{"formula": "HfTe2", "sg": "P-3m1", "case": "+1% biaxial strain in the (0001) plane", "xc": "rev-vdW-DF2", "density of states within about 0.2 eV of the Fermi energy [states/eV per atom]": 0.207, "Fermi velocity averaged over the Fermi surface [10⁵ m/s]": 3.812, "elastic strain energy [meV atom⁻¹]": 1.666, "half-trace of the in-plane stress tensor (compression negative) [GPa]": 0.900}
{"formula": "MgIn₃", "sg": "P4/mmm", "case": "P4/mmm starting geometry", "xc": "PBE+D3(BJ)", "density of states within about 0.2 eV of the Fermi energy [states/eV per atom]": 0.441}
{"formula": "NiCuAl2", "sg": "P3m1", "xc": "PBE", "density of states within about 0.2 eV of the Fermi energy [states/eV per atom]": 0.450, "Fermi velocity averaged over the Fermi surface [10⁵ m/s]": 5.362}
{"formula": "HfNb2TiC4", "sg": "C2/m", "case": "-0.5% biaxial strain in the (100) plane", "xc": "PBEsol", "density of states within about 0.2 eV of the Fermi energy [states/eV per atom]": 0.318, "elastic strain energy [meV atom⁻¹]": 1.087, "half-trace of the in-plane stress tensor (compression negative) [GPa]": -2.987}
{"formula": "GeSc₂S₂Te₂", "sg": "R3m", "xc": "LDA", "density of states within about 0.2 eV of the Fermi energy [states/eV per atom]": 0.775}
{"formula": "RuCuAg", "sg": "I4mm", "case": "under biaxial strain of +1.5% in the (110) plane, other dimensions fixed", "xc": "WC", "density of states within about 0.2 eV of the Fermi energy [states/eV per atom]": 0.919, "Fermi velocity averaged over the Fermi surface [10⁵ m/s]": 3.849}
{"formula": "PbGe₂SnTe₅", "sg": "P3m1", "case": "at 2 gigapascals", "xc": "rev-vdW-DF2", "remark": "doubtful", "density of states within about 0.2 eV of the Fermi energy [states/eV per atom]": 0.484}
{"formula": "TiMoRuCo", "sg": "Pmmm", "xc": "TPSS", "density of states within about 0.2 eV of the Fermi energy [states/eV per atom]": 1.227, "Fermi velocity averaged over the Fermi surface [10⁵ m/s]": 3.720}
{"formula": "NbMoS4", "sg": "P-6m2", "xc": "optB88-vdW", "density of states within about 0.2 eV of the Fermi energy [states/eV per atom]": 0.443}
{"formula": "Nb₂W₅", "sg": "C2/m", "case": "ε_biax = -1.5% in the (010) plane", "xc": "PBE", "density of states within about 0.2 eV of the Fermi energy [states/eV per atom]": 0.426, "elastic strain energy [meV atom⁻¹]": 10.76, "half-trace of the in-plane stress tensor (compression negative) [GPa]": -7.183}
{"formula": "WO", "sg": "Pm-3m", "xc": "WC", "density of states within about 0.2 eV of the Fermi energy [states/eV per atom]": 0.793}
{"formula": "LaCu₂", "sg": "P6/mmm", "xc": "PW91", "density of states within about 0.2 eV of the Fermi energy [states/eV per atom]": 0.646}
{"formula": "Ti₃Co₃PbSi₂", "sg": "P-62m", "xc": "SCAN", "density of states within about 0.2 eV of the Fermi energy [states/eV per atom]": 0.720}
{"formula": "Sn₄C₃Ge", "sg": "P3m1", "case": "at 4 gigapascals", "xc": "LDA", "density of states within about 0.2 eV of the Fermi energy [states/eV per atom]": 0.233}
{"formula": "AgSn₂Sb₂", "sg": "P-3m1", "case": "at 2 gigapascals", "xc": "LDA", "density of states within about 0.2 eV of the Fermi energy [states/eV per atom]": 0.499}
{"formula": "HfCu", "sg": "Pm-3m", "xc": "PBEsol", "density of states within about 0.2 eV of the Fermi energy [states/eV per atom]": 1.431, "Fermi velocity averaged over the Fermi surface [10⁵ m/s]": 2.641, "E − E(Cm) [meV atom⁻¹]": 40.39}
{"formula": "MnCoPd", "sg": "P3m1", "xc": "LDA", "density of states within about 0.2 eV of the Fermi energy [states/eV per atom]": 1.654, "Fermi velocity averaged over the Fermi surface [10⁵ m/s]": 2.018, "spin polarisation in the vicinity of the Fermi level [%]": -35.70, "max. atomic spin moment ms [μ_B]": 3.130}
{"formula": "Pd₂HgNiO₄", "sg": "C2/m", "xc": "revTPSS", "density of states within about 0.2 eV of the Fermi energy [states/eV per atom]": 0.380}
{"formula": "Ti4VN5", "sg": "R-3m", "xc": "SCAN", "density of states within about 0.2 eV of the Fermi energy [states/eV per atom]": 0.449}
{"formula": "HfSi", "sg": "Cmmm", "case": "with the lattice vectors of TiSi", "xc": "LAK", "remark": "doubtful", "density of states within about 0.2 eV of the Fermi energy [states/eV per atom]": 0.301}
{"formula": "Cd5Al3", "sg": "F222", "xc": "PBEsol", "remark": "doubtful", "density of states within about 0.2 eV of the Fermi energy [states/eV per atom]": 0.359}
{"formula": "Zr₃NbC₄", "sg": "R-3m", "case": "under biaxial strain of +2% in the (0001) plane, other dimensions fixed", "xc": "r²SCAN", "density of states within about 0.2 eV of the Fermi energy [states/eV per atom]": 0.256, "elastic strain energy [meV atom⁻¹]": 18.04, "half-trace of the in-plane stress tensor (compression negative) [GPa]": 11.20}
{"formula": "Ti₂ZrMoC₄", "sg": "C2/m", "case": "ε_biax = -1.5% in the (001) plane", "xc": "PBE", "density of states within about 0.2 eV of the Fermi energy [states/eV per atom]": 0.342, "elastic strain energy [meV atom⁻¹]": 9.435, "half-trace of the in-plane stress tensor (compression negative) [GPa]": -9.192}
{"formula": "GeSb₂Se₄", "sg": "R-3m", "xc": "revPBE+D3(BJ)", "remark": "doubtful", "density of states within about 0.2 eV of the Fermi energy [states/eV per atom]": 0.354}
{"formula": "RuPtNi₂Al₄", "sg": "R-3m", "xc": "r²SCAN", "density of states within about 0.2 eV of the Fermi energy [states/eV per atom]": 0.562}
{"formula": "Sn3Ge3Si4", "sg": "Imm2", "xc": "revPBE", "density of states within about 0.2 eV of the Fermi energy [states/eV per atom]": 0.080}
{"formula": "TiCo", "sg": "Pm-3m", "case": "-0.75% biaxial strain in the (001) plane", "xc": "r²SCAN", "density of states within about 0.2 eV of the Fermi energy [states/eV per atom]": 0.607, "Fermi velocity averaged over the Fermi surface [10⁵ m/s]": 4.191, "spin polarisation in the vicinity of the Fermi level [%]": 64.81, "max. atomic spin moment ms [μ_B]": 1.347, "elastic strain energy [meV atom⁻¹]": 1.794, "half-trace of the in-plane stress tensor (compression negative) [GPa]": -2.362}
{"formula": "HfTiNi₂Si₄", "sg": "Pm", "case": "uniaxially strained by +2% along [100], zero transverse strain", "xc": "PBE", "density of states within about 0.2 eV of the Fermi energy [states/eV per atom]": 0.572, "elastic strain energy [meV atom⁻¹]": 4.035, "uniaxial normal stress (compression negative) [GPa]": 4.756}
{"formula": "As₂FeAlSe₆", "sg": "R3m", "xc": "PBEsol", "density of states within about 0.2 eV of the Fermi energy [states/eV per atom]": 0.510}
{"formula": "CsCl-type RuAl", "case": "-1.2% strain applied along the [001] axis", "xc": "LDA", "density of states within about 0.2 eV of the Fermi energy [states/eV per atom]": 0.795, "Fermi velocity averaged over the Fermi surface [10⁵ m/s]": 5.542}
{"formula": "Al₂InGaSe₆", "sg": "P-3m1", "xc": "optB88-vdW", "density of states within about 0.2 eV of the Fermi energy [states/eV per atom]": 0.430}
{"formula": "ZrVMoSi6", "sg": "P2", "case": "-0.8% biaxial strain in the (001) plane", "xc": "PBEsol", "density of states within about 0.2 eV of the Fermi energy [states/eV per atom]": 0.359, "elastic strain energy [meV atom⁻¹]": 2.415, "half-trace of the in-plane stress tensor (compression negative) [GPa]": -3.503}